Computed values

Rb2K3AgO2Te (space group Pmm2), +1% biaxial strain in the (100) plane by r2SCAN -> calculated band gap 1.7 eV
B11 AuTi by vdW-DF3-opt2 (remark: without LO-TO splitting) -> highest zone-center phonon frequency 284 cm-1
B₂C₂La (space group I4/mcm) by r2SCAN -> formation energy -0.6 eV/atom
ordered Sr₀.₇₅Ca₀.₂₅O (space group Pm-3m), uniaxial [001] strain of -1% by r2SCAN (remark: without LO-TO splitting) -> highest zone-center phonon frequency 358 cm-1
ordered Sc₀.₅Al₀.₅N (space group R-3m), pressurized to 7.5 GPa by GAM (remark: without LO-TO splitting) -> highest zone-center phonon frequency 674 cm-1
CdF₆SrZn (space group P312), +2% isotropic strain within the (0001) plane by r2SCAN -> energy relative to the unstrained cell 3.043 meV/atom, mean in-plane stress, positive in tension 1.600 GPa
GeIrNb (space group F-43m), fixed NbIrSn cell by HSE06 -> calculated smallest direct gap 1.978 eV
Ba2CuO3 (space group Immm), -1% uniaxial strain along [001] by HSE06 -> calculated band gap 0.0 eV
Mo4VRu (space group P4/mmm) by HSE12s -> calculated band gap 0.0 eV
GaGeNaO₄ (space group I-4) by r2SCAN -> volume 14 Å³/atom
As₂Hg₃In₃PSe₃ (space group Cm), +4.5% isotropic strain within the (010) plane by AM05 -> energy relative to the unstrained cell 33.37 meV/atom, mean in-plane stress, positive in tension 4.035 GPa
F₆MnTi (space group P-1) by r2SCAN -> net magnetic moment 0.0 μB/atom